First-principles data

r²SCAN+rVV10 gives the (121) surface of Cs4Te3S3 (P21) a γ_surf of 0.30 J/m2.